{"compound": "elemental silicon (Si)", "space_group": "Fd-3m", "system": "ordered alloy with C on 1 of 16 Si sites, Si15C (F-43m), uncharged cell, stretched in the [111] direction with all other strains free to relax", "method": "GGA-PBEsol", "remark": "not checked against measurements; the structure may change to another form before the highest stress; earlier instabilities weren't tested", "theoretical tensile strength, taken at the first true-stress peak [GPa]": 16.6, "ε_eng at peak tensile stress [%]": 17.5, "Δσ_ideal/σ_ideal(pure host) [%]": -17.7}
{"compound": "gallium(III) arsenide (GaAs)", "space_group": "F-43m", "system": "uniaxial tension along [100] superimposed on a constant hydrostatic tensile stress of 2 GPa, other stress components relaxed, stress and strain relative to the hydrostatic state", "method": "RPBE", "remark": "not checked against measurements", "theoretical tensile strength, taken at the first true-stress peak [GPa]": 13.6, "ε_eng at peak tensile stress [%]": 32.5}
{"compound": "H segregated interstitially to the Σ9 (114)[1-10] STGB in bcc Mo", "system": "0.21 nm² of boundary per H atom, tensile test along the boundary normal at T = 0 K, in-plane lattice constants held fixed, 36-site bicrystal, shortest in-plane dimension 4.5 Å, boundary separation 14 Å", "method": "r²SCAN", "remark": "not checked against measurements; usually a few % past an instability", "ideal tensile strength (maximum normal stress) [GPa]": 27.8}
{"compound": "aluminium (Al)", "space_group": "Fm-3m", "system": "uniaxial tension along [111] superimposed on a constant hydrostatic pressure of 8 GPa, other stress components relaxed, stress and strain relative to the hydrostatic state", "method": "RPBE", "remark": "not checked against measurements; in r2SCAN an instability sets in before the peak", "theoretical tensile strength, taken at the first true-stress peak [GPa]": 18.0, "ε_eng at peak tensile stress [%]": 37.5}
{"compound": "perfect crystal of fcc Cu", "system": "pulled normal to (111) at 0 K with the lateral lattice held and no shear, in its smallest cell, which allows no slip", "method": "r²SCAN", "remark": "not checked against measurements", "ideal tensile strength (maximum normal stress) [GPa]": 24.8}
{"compound": "carborundum (SiC)", "space_group": "F-43m", "system": "under [111] uniaxial tensile stress", "method": "r²SCAN", "remark": "this method missed its lab check", "theoretical tensile strength, taken at the first true-stress peak [GPa]": 48.3, "normalised ideal strength σid/E": 0.085}
{"compound": "Σ7 (321)[-111] symmetric tilt grain boundary in fcc Au", "system": "T = 0 K, tension ⊥ GB, fixed transverse cell, 44-site bicrystal, min. width 5.1 Å, GB–GB distance 12 Å, E_cut = 450 eV", "method": "RPBE", "remark": "not checked against measurements; usually a few % past an instability", "ideal tensile strength (maximum normal stress) [GPa]": 7.2}
{"compound": "iridium (Ir)", "space_group": "Fm-3m", "system": "under [221] uniaxial tensile stress", "method": "r²SCAN", "remark": "this method missed its lab check; in r2SCAN an instability sets in before the peak", "theoretical tensile strength, taken at the first true-stress peak [GPa]": 35.3, "normalised ideal strength σid/E": 0.055}